DFT results

With r²SCAN+rVV10 with HSE06 band edges, we obtain for the CaWO4(001) [I41/a]/Cu3NbS4(100) [P-43m] heterojunction a valence offset (film less substrate) of -2.63 eV and a conduction offset (film less substrate) of 0.371 eV.

Calculations on YScO3(100) [Pnma] covered by BaSrTi2O6(100) [I4mm] [perovskite (110)] with r²SCAN+rVV10 yield a work of separation of 2.87 J/m², a shortest distance across of 1.90 Å and an interface dipole of 0.221 eV.

With r²SCAN+rVV10, we obtain for GaAs(110) [F-43m] covered by TaSi2(10-10) [P6422] (remark: this method failed a lab check: work of separation) a work of separation of 1.75 J/m².

With r²SCAN+rVV10, we obtain for a Nb(110)/KBr(001) stack a spacing of 2.30 Å.

Calculations on the AlSb(110) [F-43m]/As2Se3(010) [P21/c] heterojunction with r²SCAN+rVV10 with HSE06 band edges yield a valence offset (film less substrate) of 0.756 eV and a conduction offset (film less substrate) of 0.345 eV.

Calculations on amorphous Al0.8B0.2O1.5 on GaN with dielectric-dependent PBE0 (remark: a learned potential made the glass) yield a calculated insulator gap of 7.68 eV.

Calculations on monolayer PtSSe stacked on monolayer HfNBr with r²SCAN+rVV10 with HSE06 band edges (remark: this method failed a lab check: barrier for holes) yield a hole barrier from the lower sheet into the upper of -1.02 eV.

With r²SCAN+rVV10, we obtain for CdCN2(01-12) [R-3m] covered by ZrO2(100) [P42/nmc] a work of separation of 1.67 J/m², a shortest distance across of 2.30 Å and an interface dipole of 0.0599 eV.